Calculated properties

With r²SCAN+rVV10, we obtain for BeHgSi$_2$As$_4$ (I$\bar{4}$, tetragonal) a shear modulus of 47 GPa and a Young's modulus (Y) of 117 GPa.